[r2SCAN+rVV10//rev-vdW-DF2] the reaction CHOH* → CH* + OH* on Mo(321) (remark: not checked against measurements): reaction energy at infinite separation of the adsorbed species = -2.56 eV
[r2SCAN+rVV10] clean Ru(0001), reaction MoCl5 → MoCl4* + Cl* at a full inhibitor layer of butylphosphonic acid (bound by BuPO3H2 → PC4H10O3* + ½ H2; 5.7 per nm²), less one molecule per cell,, 1.57 nm² periodic slab model (remark: not checked against measurements; includes a rearrangement of the surface; other bonds change too; the inhibitors move aside, over an unknown barrier; the reference layer relaxed to a lower form): final-state energy with products adsorbed, relative to reactants at infinite separation = -3.17 eV